DFT results

Task: estimate the optB88-vdW//r2SCAN+rVV10 result for HfCl4 adsorbed on a full inhibitor layer of pivalic acid (bound by tBuCOOH + OH* → C5H9O2* + H2O; 2.8 per nm²) on OH-terminated amorphous SiO2 (4.1 OH nm⁻²) (1.45 nm² of surface per supercell) (remark: not checked against measurements; one patch of a glass that a learned potential made; the slab has a lower form).
Answer: E_ads of the molecule (negative = bound) -1.17 eV